Calculated properties

Within r²SCAN, the point defect Sb_Mg in wurtzite-stannite MgCu2SiS4 (1 out of 4) is found to have an energy of substitution of 4.48 eV. Within optB88-vdW, the (10-10) surface plane of AgMnSe2 in P-3m1, no. 164 (film thickness 6.5 Å) is found to have an E_vac − EF of 5.41 eV. The (110) surface plane of Ti2Nb3N5 in I4/mmm, no. 139 (film thickness 4.3 Å) was studied in PBEsol, where its density of states within about 0.2 eV of the Fermi energy equals 0.642 states/eV per atom. La substituting for Y in LiYF4 in I41/a (1 in 4) was studied in HSE06, where its theoretical largest eigenvalue gap in the neighborhood of the Fermi level equals 10.07 eV and its theoretical E_LUMO − E_HOMO equals 10.07 eV. Experiment gives undoped LiYF4 (scheelite, I41/a) a band gap of 10.3 eV (single crystal). Within r²SCAN, the (11-20) surface plane of NaLiBe2As2 in P-3m1, no. 164 (film thickness 3.8 Å) is found to have an E_surf of 0.59 J m-2. The point defect F_O in Rb2PdO2 in Immm, no. 71 (1 out of 14) was studied in r²SCAN, where its net spin magnetic moment per cell equals 1 μB and its highest spin magnetic moment among all atomic sites equals 0.589 μB. Within HSEsol+SOC, HgZn5S3Se3 in Pmm2 is found to have a theoretical largest eigenvalue gap in the neighborhood of the Fermi level of 1.678 eV and a theoretical E_LUMO − E_HOMO of 1.678 eV. Within HSE06, a (11-20) film of IrCo2Ni (about 8 Å thick) is found to have a theoretical Eg of 0.00 eV. A (0001) film of Au3Sb2 (about 8 Å thick) was studied in r²SCAN, where its density of states within about 0.2 eV of the Fermi energy equals 0.420 states/eV per atom. Within HSE06, a sheet of C3NH5Br is found to have an electron affinity χ of 2.53 eV. Within r²SCAN, the (001) surface plane of CaZnP in C2/m, no. 12 (film thickness 6.3 Å) is found to have an ionization potential (IP) of 3.07 eV. Within MACE-MPA-0 (machine-learned potential), a neutral vanadium-on-Fe antisite defect in V2MoFe in P4/mmm, no. 123 (32-atom supercell, referenced to the pure elements) is found to have a defect formation energy of -0.01 eV. The (010) surface plane of Sc6GeS5 in C2/m, no. 12 (film thickness 11.0 Å) was studied in PBEsol, where its E_vac − EF equals 3.08 eV. Within PET-MAD-S 1.6 (machine-learned potential), Ta2W3C5 in P-6m2, no. 187 is found to have an E_form of -0.27 eV atom⁻¹. Within PET-MAD-S 1.6 (machine-learned potential), the (001) surface plane of NbAu2 in Cmcm, no. 63 (film thickness 7.2 Å) is found to have an E_surf of 1.34 J m-2. Within r2SCAN+SOC, the point defect Hf_Zr in MgSc2Zr in P4/mmm, no. 123 (1 out of 8) (remark: doubtful: it includes the strain energy of another functional's geometry) is found to have an energy of substitution of 0.06 eV.